DFT results

Compound  System  Theory  Remark  Mean energy of the minority-spin Ta d level in the conduction band (above the valence band edge) [eV]  Bottom of the minority-spin Ta d level in the conduction band (above the valence band edge) [eV]  Top of the minority-spin Ta d level in the conduction band (above the valence band edge) [eV]  Filling of the minority-spin Ta d level in the conduction band [%]  Share on Ta of the minority-spin Ta d level in the conduction band [%]
rhombohedral InGaZnO<sub>4</sub> (R3m) with Ta substituting for 11.1% of the Zn (1.4×10²¹ dopants per cm³)  crystal with separate Ga and Zn layers, neutral dopants in a periodic supercell, undoped r2SCAN lattice parameters, C<sub>s</sub> site symmetry, without SOC  r2SCAN  not checked against measurements; another form is close in energy, and other methods may prefer it  5.00  4.71  5.32  0.0  49